## (11$\bar{2}$0)-oriented SnSiGe$_{2}$ surface in R3m, 8.3 Å film, hydrogen-capped
rev-vdW-DF2 results
ionisation energy: 4.73 eV

## zinc-blende GeC in F-43m, As substituting for C, 1 in 16
SevenNet-0 (machine-learned potential) results
substitution energy: 0.78 eV

## Ga3Al5Sb7As in P1
PET-OMat-S+D3(BJ) (machine-learned potential) results
bulk modulus B$_{0}$: 54 GPa

## ZrTiSi2 in Pmc21
PET-OMat-S (machine-learned potential) results
formation energy per atom: -0.82 eV/atom